ordered In<sub>0.5</sub>Ga<sub>0.5</sub>P<sub>0.5</sub>As<sub>0.5</sub> (Pm) (+1.2% biaxial strain in the (100) plane) was studied in HSE06@PBE, where its calculated band gap equals 1.13 eV. ordered Sn<sub>0.5</sub>Ge<sub>0.25</sub>Si<sub>0.25</sub>O<sub>2</sub> (Cmmm) (+1.5% biaxial strain in the (001) plane) was studied in PBE, where its calculated band gap equals 0.94 eV.